[r²SCAN] Ti2VIn in Fm-3m, (331) surface: surface energy = 1.8 J/m2
[r2SCAN+U] Fe7(AsO4)6 in P-1: largest atomic moment = 3.95 μB, magnetisation = 0.00 T, lead of parallel spins over the best other order = -22 meV per magnetic atom